Task: estimate the HSE06 result for the Zr_Hf-In_Hf associate in monoclinic hafnia (charge +1, spin 1, about C1 symmetry, nucleus: O with 2 Hf at 2.07 to 2.11 Å and 1 O at 2.32 Å, 2.98 Å from the atom with the most spin).
Answer: smallest-magnitude principal value of the ¹⁷O hyperfine tensor 22.8 MHz, oxygen-17 hyperfine interaction tensor eigenvalue with the middle absolute value 24.3 MHz, oxygen-17 hyperfine interaction tensor eigenvalue farthest from zero -120 MHz and core spin-polarisation contribution to A_iso(¹⁷O) 41.2 MHz

Task: estimate the PBEsol ΔSCF on r2SCAN+rVV10 geometries result for a Cl atom (bonded to P) of intact adsorbed PCl3 on pristine (010) facet of Pnma NiSi (smallest lattice constant b) (coverage 0.89 × 10¹⁴ cm⁻²) (remark: its lab check passed, but had no case like this; the thin slab distorts; the surface is metastable, as it has a lower form; at best metastable, as a reacted form is lower).
Answer: EB(Cl 2p3/2) (EF = 0, calibrated to one experimental line) 198.68 eV

Task: estimate the harmonic transition-state theory on optB88-vdW//rev-vdW-DF2 result for the reaction Rh(EtCp)(chd)* → Rh(cyclo[CH2CHCHCHCHCH])(EtCp)* + H* on Rh(111) precovered with 10.2 H per nm² (1.57 nm² cell, chd: 1,3-cyclohexadiene) (remark: the same calculation in rev-vdW-DF2 missed its lab check on clean surfaces' barriers; any barrier to entering the layer is left out; may be too fast, as any rise to the separated fragments isn't counted).
Answer: log10 of the reactive uptake coefficient at 300 °C, excluding site blocking by the layer 0.0

Task: estimate the r2SCAN ΔSCF on r2SCAN+rVV10 geometries result for an N atom (in C8H23N2Si; bonded to H, 2 C and Si) of reacted SiH2(NEt2)2 (turned into C8H23N2Si (with H from the slab, on Ru)) on Ru(0001), with a full layer of H in fcc hollows (coverage 0.63 per nm²) (remark: its lab check passed, but had no case like this; other products may be lower).
Answer: EB(N 1s) (EF = 0, calibrated to one experimental line) 400.88 eV

Q: What does ωB97M-V//ωB97X-D3(BJ) give for the gas-phase dissociative electron attachment e⁻ + BMe3(PMe3) → BMe2(PMe3)⁻ + CH3 (remark: not checked against measurements)?
A: The thermochemical reaction threshold ΔE(0 K) is 4.00 eV.

Q: What does DD-PBE0 on HSE06 geometries give for Be on B's site next to Be on B's site in h-BN (P63/mmc) (at the measured lattice, charge 0, spin 1, about C1 symmetry, nucleus: B with 3 N at 1.40 to 1.47 Å, 3.13 Å from the atom with the most spin)?
A: The ¹¹B isotropic HFCC is -11.8 MHz, the dipolar hyperfine coupling T of ¹¹B (A∥ = a_iso + 2T) is -1.82 MHz, the CQ(¹¹B) is 3.68 MHz and the site spin magnetisation (Voronoi-cell integration) is -0.020 electrons.

Q: What does RPBE ΔSCF on r2SCAN+rVV10 geometries give for a C atom (in C5H5; bonded to H and 2 C, and to Al of the surface) of the adsorbed product of the step RuCp2 → Ru(C5H5)* + C5H5* on clean Al(111) surface (coverage 0.91 × 10¹⁴ cm⁻²) (remark: its lab check passed, but had no case like this; the product may have lower forms)?
A: The EB(C 1s) (EF = 0, calibrated to one experimental line) is 284.23 eV.

Task: estimate the transition-state theory on r2SCAN+rVV10 result for the reaction O-H* + GeCl4 + NH3 → O-GeCl3* + NH3·HCl (first ligand exchange) on α-cristobalite SiO2(101) with 4.9 single silanols per nm² (1.63 nm² cell) (remark: this method missed its lab check on barriers; the products lie above the transition state).
Answer: log10 k for the surface reaction of the adsorbed reactant (k in s⁻¹, 100 °C) 8.5, log10 k for the surface reaction of the adsorbed reactant (k in s⁻¹, 200 °C) 9.0, log10 k for the surface reaction of the adsorbed reactant (k in s⁻¹, 300 °C) 9.3 and log10 k for the surface reaction of the adsorbed reactant (k in s⁻¹, 400 °C) 9.5

Q: What does r²SCAN give for charge-compensated Gd-doped HfO₂, space group Pbcn (No. 60), 6.25% cation-site doping, 1.56% of O sites vacant (εxx = εyy = +2% referred to the polar phase's (111) plane, this phase's own lowest-energy orientation, one SQS realization, Hf₃₀Gd₂O₆₃) (remark: not checked against measurements)?
A: The ΔE vs. polar Pca21 film is 29.7 meV per formula unit.

Q: What does rev-vdW-DF2 give for TaI₅(a) → TaI₄(a) + I(a) on Al-terminated Al₃Ta(110) predosed to a coverage of 17.2 H atoms/nm² (1.4 nm² surface supercell) (remark: this method missed its lab check on clean surfaces' barriers; the surface itself rearranges; the search may have missed a lower arrangement of the layer; may include a further rebuilding of the surface; it binds differently on the clean surface)?
A: The ETS(covered) − ETS(clean), both relative to the gas phase is 0.70 eV.

Task: estimate the r²SCAN result for the Pd_In defect in InAlP₂ (P-4m2, #115) (remark: the spin is unsure).
Answer: unpaired-spin count for q = +1 0.0, unpaired-spin count for q = 0 1, unpaired-spin count for q = -2 1, μ_Pd in the PAW sphere at defect charge state q = 0 0.27 μB and μ_Pd in the PAW sphere at defect charge state q = -2 0.37 μB

Task: estimate the LAK on r2SCAN geometries result for an H atom (neighbours Ga at 1.82 Å (which has 4 O), In at 1.87 Å (5 O); nearest O at 2.50 and 2.65 Å) at an O vacancy holding one H (charge 0; as H on metal; the missing O was bonded to 1 In and 2 Ga; nearest metals Ga at 1.7 Å, In at 2.2 Å, Ga at 2.4 Å, Ga at 3.4 Å and Ga at 3.8 Å) in amorphous In-Ga-Zn-O (In:Ga:Zn = 2:3:1) (remark: not checked against measurements; a learned potential made the glass; this form is never the stable one in HSE06).
Answer: isotropic hyperfine constant A_iso of ¹H 17.8 MHz, smallest-magnitude principal value of the ¹H hyperfine tensor 16.6 MHz, ¹H hyperfine interaction along the principal axis of second-strongest coupling 17.1 MHz and ¹H hyperfine coupling tensor principal component (largest in magnitude) 19.7 MHz

Q: What does harmonic transition-state theory on optB88-vdW//rev-vdW-DF2 give for the reaction SiHCl3* → SiHCl2* + Cl* on Si-terminated TaSi2(10-12) precovered with 7.9 CH3O per nm² (1.53 nm² cell) (remark: the same calculation in rev-vdW-DF2 missed its lab check on clean surfaces' barriers; the surface itself rearranges; the layer rearranges into a lower form than its reference; an adsorbed state may be short-lived; the layer has a lower arrangement that the search missed; counts from the reactant's rearranged layer; the top may be too high, as its layer is in a higher form than the reactant's; the search may have missed a lower arrangement of the layer; may include a further rebuilding of the surface; the barrier may be too low, as DFT didn't follow the whole path)?
A: The log10 k_fwd (s⁻¹) at 200 °C is 4.6, the log10 k_fwd (s⁻¹) at 300 °C is 6.2 and the log10 k_fwd (s⁻¹) at 400 °C is 7.2.

Task: estimate the PBE0-D3(BJ)//ωB97X-D3(BJ) result for the gas-phase dissociative electron attachment e⁻ + As(NHMe)3 → As(NHMe)2 + NHMe⁻ (remark: not checked against measurements).
Answer: thermochemical reaction threshold ΔE(0 K) 2.36 eV

Q: What does r2SCAN-D4//ωB97X-D3(BJ) give for the gas-phase dissociative ionization e⁻ + Hf(allyl)(NMe2)3 → Hf(allyl)(NMe2)2 + NMe2⁺ (rearranged) + 2 e⁻ (remark: not checked against measurements)?
A: The thermochemical reaction threshold ΔE(0 K) is 9.27 eV.

Task: estimate the r2SCAN molecular dynamics result for one impact of a neutral 15 eV Ar atom on rearranged form of amorphous Si3N4 with F and NH (incident along the normal, aimed at a point 0.1 Å from the highest Si atom, on a line that passes 0.69 Å from F 0.6 Å above the top and 0.10 Å from Si 0.8 Å below the top, slab at 0 K, depths below the host's highest atom, negative above it) (remark: one trajectory, not a mean; a learned potential made the glass).
Answer: ΔPE at 58.3 fs 8.28 eV, ΔPE at 88.3 fs 9.89 eV, ΔPE at 110.8 fs 8.77 eV, ΔPE at 131.8 fs 7.54 eV, ΔPE at 173.8 fs 7.16 eV and ΔPE at 194.8 fs 6.04 eV

Task: estimate the LAK with a full core hole on r2SCAN geometries result for an O atom (neighbours Ga at 1.85 Å (which has 4 O), Zn at 1.92 Å (4 O), In at 2.06 Å (4 O); 3.03 Å from the defect) at an O vacancy (charge 0; the missing O was bonded to 1 In, 1 Ga and 1 Zn; nearest metals Ga at 1.7 Å, Zn at 1.7 Å, In at 2.9 Å, Ga at 3.1 Å and Ga at 3.2 Å) in amorphous In-Ga-Zn-O (In:Ga:Zn = 1:2:1) (broadening of 1 eV, energy axis shifted so the ZnO peak matches experiment) (remark: not checked against measurements; a learned potential made the glass; includes a lasting rearrangement of the glass).
Answer: absolute height of the 1st of 4 peaks in the oxygen K-edge absorption spectrum 0.90 Mb, σ_abs at O K-edge peak 2 of 4 0.85 Mb, σ_abs at the 3rd of 4 O K-edge peaks 0.62 Mb and oxygen K-edge X-ray absorption cross section at peak 4 of 4 0.44 Mb

Q: What does HSE06 ΔSCF on r2SCAN geometries give for a Zn atom (with a share of the trapped electrons; neighbours O at 1.96, 2.01 and 2.21 Å; nearest metal Ga at 2.38 Å; 1.82 Å from the defect) at an O vacancy with one H 4.0 Å away (charge -1; as H on metal; the missing O was bonded to 2 Ga and 2 Zn; the metals nearest to the vacant site are Ga at 1.3 Å, Zn at 1.8 Å, Zn at 2.1 Å, Zn at 3.2 Å and Zn at 3.4 Å) in amorphous Ga-Zn oxide (Ga:Zn = 1:1) (remark: not checked against measurements; a learned potential made the glass; metals trap two of the electrons; without the cell's charged background, about 0.2 eV higher per unit of positive charge)?
A: The Zn 2p core-level binding energy shift relative to the Zn average in the defect-free film is -0.55 eV.

Q: What does rev-vdW-DF2 give for the band of the torsion of CH3 bonded to Al (one mode per cell) at the reacting site after the step O-SiMe3* + Al2Me6 → O-Al2Me5* + SiMe4 (earlier: SiMe3(NMe2) binds at O-H and loses NMe2 as HNMe2) on hydroxylated α-Al2O3(0001), with 15.3 bridging OH per nm² (1.4 nm² cell) (remark: not checked against measurements; the product may have lower forms; less sure, as it couples to atoms that were held)?
A: The IR intensity per cell from the dynamic dipole normal to the surface is 6.6 km/mol.

Task: estimate the r2SCAN ΔSCF on r2SCAN+rVV10 geometries result for a surface Mo atom (bonded to H and 10 Mo, and to Si of the adsorbate; level with the adsorbate-free surface's top heavy atom; one of 2 alike) beside intact adsorbed SiH3(NMe2) on clean Mo(110) surface (coverage 0.89 × 10¹⁴ cm⁻²) (remark: its lab check passed, but had no case like this; at best metastable, as a reacted form is lower).
Answer: EB(Mo 3d5/2) (EF = 0, calibrated to one experimental line) 227.64 eV, Mo 3d5/2 binding energy shift relative to the substrate peak -0.26 eV, initial-state contribution to the substrate-referenced molybdenum 3d5/2 binding-energy shift -0.21 eV and final-state contribution to the Mo 3d5/2 core-level shift relative to the substrate peak -0.05 eV

Task: estimate the DD-r2SCAN result for the v_La-Hf_Al associate in rhombohedral LAO (R-3c, #167) (most favourable atomic arrangement for each defect charge) (remark: rough, as the host's stress is far from linear; not checked against measurements).
Answer: relaxation volume in charge state -1 with the Fermi level at the valence band maximum 14.4 Å^3 and relaxation volume in charge state -1 with the Fermi level at the conduction band minimum 15.8 Å^3

Q: What does PBEsol ΔSCF on r2SCAN+rVV10 geometries give for an N atom (in N2; bonded to N, and to 3 Ta of the surface; one of 2 alike) of reacted N2O (split into N2 (on Ta) and O (on Ta)) on clean Ta(110) surface (coverage 0.81 × 10¹⁴ cm⁻²) (remark: other products may be lower)?
A: The EB(N 1s) (EF = 0, calibrated to one experimental line) is 398.32 eV.

Q: What does PBEsol give for diffusion of the pair of substitutional S and a vacancy on Al sites along the coincidence interface of Al3Sc(111) with Ta-terminated WC-type TaN(0001) (matched at 1:4 surface cells, rotated by 0°, TaN strained by -1.6% and -1.6%) (remark: the same calculation in r2SCAN missed its lab check; an idealized interface)?
A: The migration energy barrier in the [10-1] direction is 1.26 eV, the migration energy barrier in the [-12-1] direction is 1.26 eV, the lowest-direction migration energy relative to bulk is -0.09 eV and the migration barrier in the easiest direction minus the bulk's, plus the segregation energy is -0.20 eV.

Q: What does r2SCAN+rVV10 give for SiH₂Cl₂ on fluorinated h-La₂O₃(0001) (15.0 F/nm²) (molecular adsorbate, areal density 0.83 nm⁻²) (remark: one of several forms of this termination; the surface is metastable, as it has a lower form)?
A: The E_def,surf is 0.03 eV, the adsorbate preparation energy is 0.02 eV, the adsorbate-surface interaction energy relative to the deformed fragments is -0.65 eV, the nonlocal dispersion component of E_ads is -0.30 eV, the ΔZPVE upon adsorption is 0.03 eV and the highest-frequency harmonic mode of the adsorbate is 2316 cm-1.